Pb5Sn2Se7 (#71), ordering with Immm symmetry, 29% of pairs unlike by HSE12s (remark: doubtful: it includes the strain energy of another functional's geometry) => relative energy vs. the Immm ordering with 43% heteroatomic pairs -0.286 meV per atom